Calculated properties

Q: What does hybrid DFT (HSE06) give for Li incorporated on the Si sublattice in 3C-SiC?
A: The charge-state transition level (+1/0) referenced to the VBM is 0.37 eV, the charge-state transition level (+1/0) under the CBM is 1.86 eV, the charge-state transition level (0/-1) referenced to the VBM is 1.26 eV, the charge-state transition level (0/-1) under the CBM is 0.96 eV, the charge-state transition level (-1/-2) referenced to the VBM is 1.74 eV and the charge-state transition level (-1/-2) under the CBM is 0.49 eV.